First-principles data

We ran LDA on the MgHfZrAg (110) surface in P4mm, tetragonal (film thickness 4.5 Å) and found that its computed band gap is 0.00 eV.

When LaScCo₂GeSi in Imm2, orthorhombic is calculated with HSE06 (remark: doubtful), the computed band gap is 0.24 eV.

We ran GW (G0W0@r²SCAN) on CuAgB2C8N8 in F-43m and found that its computed band gap is 5.17 eV.

We ran PBEsol on Ca₂NiCuSn₄ in Amm2, orthorhombic and found that its computed band gap is 0.00 eV.

When Zr₄Ru in R3̄m, rhombohedral is calculated with HSE06, the computed band gap is 0.00 eV.

When the CaAuGa (001) surface in C2/m, monoclinic (film thickness 10.7 Å) is calculated with HSE06, the computed band gap is 0.00 eV.

We ran HSE06 on Ta₄NbC₄ in I4/m, tetragonal and found that its computed band gap is 0.00 eV.

When RuFeP4 in P2/m is calculated with HSE06, the computed band gap is 1.14 eV.

When the Sc₂CuGa₂ (010) surface in C2/m, monoclinic (film thickness 8.2 Å) is calculated with HSE06, the computed band gap is 0.00 eV.

When Ba₂SrFe₂PbO₉ in P3̄m1, trigonal is calculated with BLYP, the computed band gap is 0.00 eV.

When HfAg₄Zn₅ in P4/mmm, tetragonal is calculated with HSE06, the computed band gap is 0.00 eV.

When a film, in (110) orientation, of Mg₃RhCu₂ (~9 Å thick) is calculated with HSE06, the computed band gap is 0.00 eV.

We ran HSE12s on BaPt₂Zn₂ in I4/mmm, tetragonal and found that its computed band gap is 0.00 eV.

When Rh2Al2Si in P-3m1 is calculated with HISS, the computed band gap is 0.00 eV.

When the (10-10) surface of Hf6GaBi2 in P-62m (6.6 Å film) is calculated with HSE06, the computed band gap is 0.00 eV.

We ran HSE12 on the (110) surface of Co2P2O7 in C2/m (5.0 Å film) and found that its computed band gap is 5.28 eV.

We ran PBEsol on the NbMoSi (101̄0) surface in P6̄2m, hexagonal (film thickness 6.0 Å) and found that its computed band gap is 0.00 eV.

We ran revTPSS on TaNbRu6 in P4/mmm and found that its computed band gap is 0.00 eV.

We ran HISS on Ti6RuCu5 in Cmm2 and found that its computed band gap is 0.00 eV.

We ran r²SCAN+SOC on the KIrS₂ (112̄0) surface in R3m, rhombohedral (film thickness 5.5 Å) (remark: doubtful: so small a gap may close between the k-points) and found that its computed band gap is 0.04 eV.

We ran LDA on the MgNi₄P₂ (112̄0) surface in R3̄m, rhombohedral (film thickness 5.6 Å) and found that its computed band gap is 0.00 eV.

When the RuCoCu₂Al₅ (010) surface in Imm2, orthorhombic (film thickness 12.3 Å) is calculated with MS-PBEl, the computed band gap is 0.00 eV.

We ran r²SCAN+rVV10 on FeCo₄Pt₆Cu in Pmm2, orthorhombic and found that its computed band gap is 0.00 eV.

When the (100) surface of Sr2MnTeO6 in I4/m (8.4 Å film) is calculated with HISS (remark: not the ground state; doubtful: the run may have ended in a false, metastable or unconverged electronic or spin state), the computed band gap is 0.00 eV.

When ScAlCl₆ in R3, rhombohedral is calculated with GW (G0W0@PBE), the computed band gap is 6.70 eV.

We ran HSE06 on the Mg₃Y₃IrPt₂ (101̄0) surface in P6̄2m, hexagonal (film thickness 6.3 Å) and found that its computed band gap is 0.00 eV.

We ran r²SCAN on the (10-10) surface of YScSb2 in P-3m1 (14.5 Å film) and found that its computed band gap is 0.00 eV.

We ran HSE06 on the Ti₃ZnAl (010) surface in Cmcm, orthorhombic (film thickness 10.3 Å) and found that its computed band gap is 0.00 eV.

We ran HSE06 on a film, in (010) orientation, of NiV₂Se₄ (~8 Å thick) and found that its computed band gap is 0.00 eV.

We ran rVV10 on a sheet of Zr3TaS8 in R-3m (2 layers) and found that its computed band gap is 0.00 eV.

When the (001) surface of SiSn in I213 (14.3 Å film, hydrogen-capped) is calculated with HSEsol, the computed band gap is 0.00 eV.

We ran r²SCAN on the ZrTi₂In₅ (100) surface in I4/mmm, tetragonal (film thickness 4.3 Å) and found that its computed band gap is 0.00 eV.